Calculated properties

r2SCAN molecular dynamics predicts that the recoil ejection of W from the surface of (110)-oriented tungsten with 7.1 × 10¹⁴ hydrogen atoms/cm² added to its bare surface (kick along the outward normal to the W atom, which has 10 W-W and 3 W-H bonds to the surface and lies 1.07 Å below the highest atom, 0.85 nm² cell at 0 K, one trajectory after a recoil of 11.34 eV) has a kinetic energy of the W along the normal (at 16.19 fs) of 9.88 eV, a kinetic energy of the W along the normal (at 31.59 fs) of 8.29 eV, a kinetic energy of the W along the normal (at 49.19 fs) of 6.55 eV, a kinetic energy of the W along the normal (at 71.19 fs) of 4.51 eV, a kinetic energy of the W along the normal (at 95.39 fs) of 2.98 eV and a kinetic energy of the W along the normal (at 127.33 fs) of 1.88 eV.